Calculated properties

[HSE06] cesium aluminum selenide (CsAlSe2) (C2/c, no. 15) (remark: doubtful: it includes the strain energy of another functional's geometry): energy of formation = -1.35 eV per atom
[r2SCAN] Ni2AgAl4 (I4mm): energy of formation = -0.30 eV per atom
[HSE06] Cd2Hg2SeTe3 (R-3m, no. 166) (remark: doubtful: it includes the strain energy of another functional's geometry): energy of formation = -0.21 eV per atom
[r2SCAN] PdCu4Mg3Zn (Fmm2): energy of formation = -0.16 eV per atom
[PBEsol] iron nickel silicide (FeNiSi) (P6_3/mmc, no. 194): energy of formation = -0.46 eV per atom
[HSE06] AsPSb2Y4 (P2/m, no. 10) (remark: doubtful: it includes the strain energy of another functional's geometry): energy of formation = -1.59 eV per atom
[BEEF-vdW] vanadium silver carbide (V5AgC2) (Immm, no. 71): energy of formation = -0.19 eV per atom
[PBEsol] CHfNbS (P3m1, no. 156): energy of formation = -1.20 eV per atom